Simulation summary

r²SCAN+rVV10 run on PtSb7Te16F48 (space group P1) finished: net magnetic moment μ = 0.00 μB per atom
r²SCAN+rVV10 run on CuZn₃InS₅ (space group C222₁) finished: net magnetic moment μ = 0.00 μB per atom
r2SCAN run on Hf₂CP (space group P6₃/mmc) finished: net magnetic moment μ = 0.00 μB per atom
r2SCAN run on Ba2VSe4 (space group Pnma) (remark: the magnetic order is undecided) finished: net magnetic moment μ = 0.14 μB per atom
r2SCAN run on GaAl₃As₄ (space group P4̄3m) finished: net magnetic moment μ = 0.00 μB per atom
r2SCAN run on Ti₂Ge₃Si (space group C222₁) finished: net magnetic moment μ = 0.00 μB per atom
r²SCAN+rVV10 run on CeBi₃S₆ (space group P2₁/m) (remark: the magnetic order is undecided) finished: net magnetic moment μ = 0.00 μB per atom
r2SCAN run on MoGeSi (space group I4mm) finished: net magnetic moment μ = 0.00 μB per atom